Simulation summary

Co(acac)2 adsorbed on bare Cu(111), coverage 0.67 per nm², intact; r2SCAN+rVV10; minimum Co-Cu distance between adsorbate Co and surface Cu: 2.67 angstrom; largest change in d(Co–O) from the free to the adsorbed molecule: -0.047 angstrom; largest Δr(C–C) upon adsorption: 0.011 angstrom